Computed values

With r2SCAN+rVV10, we obtain for a C atom (in C4CrO4; bonded to O and Cr, and to 2 Rh of the surface) of reacted Cr(CO)6 (split into C4CrO4 (on Rh) and 2 × CO (on Rh)) on uncovered (111) face of rhodium (surface concentration Γ = 1.01 nm⁻²) (remark: other products may be lower) a bonded C–O distance of 1.21 Å, a bonded C–Cr distance of 1.92 Å, a minimum adsorbate–substrate bond length d(C–Rh) of 2.08 Å, a longest C–Rh bond length to the surface of 2.54 Å and a height above the topmost non-hydrogen atom of the adsorbate-free surface of 1.8 Å.

With r2SCAN+rVV10, we obtain for the band of the in-plane vibration of H bonded to three Mo (mixed with the up-and-down vibration of H bonded to three Mo; 2 modes per cell) at the reacting site after the step BH3 → BH2* + H* on uncovered (110) face of molybdenum (cell area 1.1 nm²) (remark: such values missed their lab check in r2SCAN+rVV10; the product may have lower forms) an intensity-weighted mean harmonic frequency of 801 cm⁻¹ and a harmonic vibrational frequency upon H-to-D isotopic substitution of 567 cm⁻¹.

With r2SCAN+rVV10, we obtain for the reaction Ta-N + H2S → Ta-SH + H-N of one molecule with one Ta-N bond in a-Ta₃N₅ (one scissile bond of 2.06 Å selected for a low-lying transition state, with 6 N around the target Ta and 3 Ta around the leaving N, whose other bonds are at 100° and 144° to it) (remark: a learned potential made the glass; other bonds change too; the molecule falls apart with no barrier; includes a lasting rearrangement of the glass; the search may have missed a lower form) a zero-point energy correction to the reaction energy (relative to the free gas and the empty glass) of 0.16 eV.

With HSE06, we obtain for Ga-site Re in ZnGaInO₄ (space group P2/m) (Ga and Zn ordered in rows, charge +2, spin 1, about Cs symmetry, nucleus: Ga with 4 O at 1.85 to 1.91 Å, 3.26 Å from the atom with the most spin) a ⁶⁹Ga quadrupole coupling constant of 11.6 MHz, a η_Q of 0.81, a site spin magnetisation (Voronoi-cell integration) of 0.008 electrons, a s-orbital spin population in the atom's PAW sphere of 0.004 electrons and a PAW-sphere p spin population of the atom of 0.004 electrons.

With DD-RSH-CAM, we obtain for Pd at an interstitial site in Al₇GaN₈ (space group Cm) (atomically ordered alloy) (remark: a lower state may be missing; less sure for a partly filled d or f shell; a charge may not be stable; this method missed its lab check) an E(+4/+3) - E_VBM of 0.17 eV and an E_CBM - E(+4/+3) of 5.82 eV.

Calculations on a defect pair of Se-site N and W-site Nb in 2H-WSe₂ (2H polytype, at the measured lattice, charge 0, atom: N with 2 W at 1.99 Å and 1 Nb at 2.02 Å, part of the defect) with r²SCAN yield a N Bader charge q (ground state) of -1.24 e.

Calculations on Bi interstitial in a-Ta₇₅Si₂₅ (geometry-optimized from the largest cavities, site average) with r²SCAN (remark: a learned potential made the glass) yield a QTAIM charge of Bi at the saddle point of the hop with the smallest migration barrier of -0.73 e, a volume enclosed by the zero-flux surfaces around Bi at the lowest-barrier hop's saddle point of 23.8 Å³, a m_Bi at the transition state (TS) of the lowest-barrier hop of 0 Bohr magnetons and a shortest interatomic distance to Bi at the saddle point of the minimum-barrier jump of 2.69 Å.

Calculations on GB diffusion of O in the Σ5 (310)[001] symmetric tilt GB of fcc Au with PBEsol (remark: the same calculation in r2SCAN missed its lab check) yield a ΔE for moving the solute from its most stable bulk Au site to the segregation site (negative = downhill) of -0.76 eV.